First-principles data

At the DFT-HSE06 level, the (110) face of MgBeTe₂ (I4̄2d) (outermost layer Te, subsurface MgBe, from the bulk band edges) shows an E_vac − E_VBM of 5.92 eV.